crystal; space group; theory; density [g/cm³]; mean distance to the nearest neighbour [Å]; lattice constant a [Å]; lattice constant c [Å]; mean distance from the Ag site to its 8 nearest neighbours [Å]
BaCaAgAu2; I-4m2; r²SCAN; 8.376; 3.020; 4.437; 13.68; 3.062